DFT results

| formula | case | theory | remark | harmonic wavenumber [cm-1] |
|---|---|---|---|---|
| β-Si$_{3}$N$_{4}$(0001) (NH$_{2}$: 6.0 nm⁻², NH: 6.0 nm⁻²) | band of the rock of NH2 bonded to Hf and Si (one mode per cell) at the reacting site after the step N-HfCl3* + NH3 → N-HfCl2(NH2)* + HCl (earlier: HfCl4 binds at N-H and loses Cl as HCl), 1.5 nm² cell | r²SCAN+rVV10 | such values missed their lab check in r2SCAN+rVV10; the product may have lower forms; less sure, as it couples to atoms that were held | 838 |
| alpha-Al$_{2}$O$_{3}$ | hydrogen in an interstitial position adjacent to a germanium-on-aluminum substitution, charge 0, C3 symmetry, local vibrational mode: the 2nd highest of 2, a bend or wag of H across its bond to Ge, 2-fold degenerate | RPBE at r²SCAN's lattice | - | 1217 |